DFT results

Crystal & Space group & Functional & Computed band gap [eV] \\
\hline
LiNaGa2S4 & I-4 & evGW@r2SCAN & 5.24 \\